Relaxed structures from a DFT study of MoCl adsorbed on Mo(110) precovered with 7.1 Cl per nm²

They can include metastable forms and reference structures, such as a clean host or a free molecule. Learned potentials proposed many of the starting structures, and made any amorphous part.

A slab (Cl9Mo65), relaxed in rev-vdW-DF2 with the first 32 atoms held:
74
Lattice="10.9074 0 0 -3.6358 10.2836 0 0 0 25" pbc="T T F"
Mo 0 0 6
Mo 2.727 0 6
Mo 5.454 0 6
Mo 8.181 0 6
Mo -0.909 2.571 6
Mo 1.818 2.571 6
Mo 4.545 2.571 6
Mo 7.272 2.571 6
Mo -1.818 5.142 6
Mo 0.909 5.142 6
Mo 3.636 5.142 6
Mo 6.363 5.142 6
Mo -2.727 7.713 6
Mo 0 7.713 6
Mo 2.727 7.713 6
Mo 5.454 7.713 6
Mo 0.909 1.285 8.226
Mo 3.636 1.285 8.226
Mo 6.363 1.285 8.226
Mo 9.089 1.285 8.226
Mo 0 3.856 8.226
Mo 2.727 3.856 8.226
Mo 5.454 3.856 8.226
Mo 8.181 3.856 8.226
Mo -0.909 6.427 8.226
Mo 1.818 6.427 8.226
Mo 4.545 6.427 8.226
Mo 7.272 6.427 8.226
Mo -1.818 8.998 8.226
Mo 0.909 8.998 8.226
Mo 3.636 8.998 8.226
Mo 6.363 8.998 8.226
Mo 8.177 0.011 10.442
Mo 4.52 2.553 10.41
Mo 6.362 5.141 10.447
Mo 5.443 7.723 10.445
Mo -0.878 10.246 10.435
Mo 1.821 10.277 10.412
Mo 1.808 2.588 10.501
Mo 7.277 2.555 10.459
Mo 9.984 2.588 10.53
Mo -1.803 5.122 10.463
Mo 0.903 5.144 10.501
Mo 3.613 5.155 10.473
Mo -2.697 7.739 10.452
Mo -0.007 7.723 10.47
Mo 2.711 7.741 10.468
Mo -3.63 10.28 10.465
Mo 1.023 1.2 12.511
Mo 6.362 1.328 12.544
Mo 3.728 1.272 12.61
Mo 5.408 3.914 12.564
Mo -1.025 6.341 12.635
Mo 1.793 6.382 12.579
Mo 7.182 6.434 12.589
Mo 3.686 8.994 12.625
Mo 6.264 9.075 12.605
Mo 9.183 1.29 12.722
Mo 2.744 3.808 12.722
Mo -1.853 8.963 12.722
Mo 0.903 9.105 12.704
Mo 8.105 3.938 12.804
Mo 4.457 6.533 12.764
Mo 0.024 3.834 12.895
Mo 6.087 5.288 14.391
Cl 7.67 2.118 14.535
Cl -0.401 8.028 14.535
Cl -0.057 1.904 14.585
Cl 1.632 4.97 14.631
Cl -1.463 4.864 14.677
Cl 7.44 8.815 14.721
Cl 2.462 9.497 14.677
Cl 3.536 2.388 14.758
Cl 4.359 6.715 15.31
